Calculated properties

At the PW91 level, substitutional mercury on the boron site (HgB) in calcite-type indium borate (site fraction 1/8) (remark: doubtful: it includes the strain energy of another functional's geometry) shows a substitution energy of 9.64 eV.
According to DFT-r2SCAN, substitutional lithium on the copper site (LiCu) in a sheet of CuC2N2S2 (site fraction 1/5) has a substitution energy of -1.73 eV.
According to LAK, B substituting for C (next to 4 Si) in GeSi2C2Sn [P3m1] (1 in 8) (remark: doubtful: it includes the strain energy of another functional's geometry) has a substitution energy of -0.85 eV.
At the LAK level, substitutional iodine on the bromine site (IBr) in CaCl2-type calcium bromide [Pnnm] (site fraction 1/16) (remark: doubtful: it includes the strain energy of another functional's geometry) shows a substitution energy of 0.84 eV.
At the DFT-r2SCAN level, substitutional zirconium on the hafnium site (ZrHf) in Ti2HfCN2 [P3m1] (site fraction 1/4) shows a substitution energy of 0.28 eV.
At the WC level, substitutional tantalum on the zirconium site (TaZr) in ZrCuSiAs [P4/nmm] (site fraction 1/8) (remark: doubtful: it includes the strain energy of another functional's geometry) shows a substitution energy of 1.64 eV.
According to WC, substitutional lead on the bismuth site (PbBi) in rhombohedral bismuth ferrite (site fraction 1/6) (remark: doubtful: it includes the strain energy of another functional's geometry) has a substitution energy of 0.67 eV.
At the SevenNet-0 (machine-learned potential) level, Si substituting for P (next to 1 Ga and 3 In) in In3Ga3P2As4 [Pm] (1 in 4) shows a substitution energy of 1.11 eV.
At the SCAN level, K substituting for Na in NaAlI4 [Pnma] (1 in 4) (remark: doubtful: it includes the strain energy of another functional's geometry) shows a substitution energy of -0.55 eV.
According to SevenNet-0 (machine-learned potential), substitutional mercury on the lead site (HgPb) in rock-salt lead telluride (site fraction 1/16) has a substitution energy of 0.90 eV.
At the MACE-MPA-0+D3(BJ) (machine-learned potential) level, substitutional chlorine on the sulfur site (ClS) in tungstenite (tungsten disulfide) [P6_3/mmc] (biaxial ε∥ = +2.4% on (0001), doping level 1/16) shows a substitution energy of 0.56 eV.
At the PBE+D3 level, substitutional germanium on the antimony site (GeSb) in Sb2Se2Te [R-3m] (1 in every 14, with +3% equibiaxial strain parallel to (0001) in the ordered crystal's frame) (remark: doubtful: it includes the strain energy of another functional's geometry) shows a substitution energy of 0.21 eV.
At the SevenNet-l3i5+D3(BJ) (machine-learned potential) level, substitutional bismuth on the tin site (BiSn) in TiSnS4 [P3m1] (site fraction 1/4) shows a substitution energy of 1.17 eV.
At the DFT (LDA) level, substitutional selenium on the nitrogen site (SeN) (site 8 of 8) in GeSi5N8 [Pm] (site fraction 1/16) (remark: doubtful: it includes the strain energy of another functional's geometry) shows a substitution energy of 7.39 eV.
At the PBE+D3(BJ) level, substitutional iron on the tungsten site (FeW) in TaWS4 [P-6m2] (site fraction 1/4) shows a substitution energy of 2.59 eV.
According to PET-OMat-S (machine-learned potential), substitutional nickel on the aluminum site (NiAl) (next to 6 Al and 6 Mg) in MgAl2 [Cmcm] (site fraction 1/24) has a substitution energy of -0.89 eV.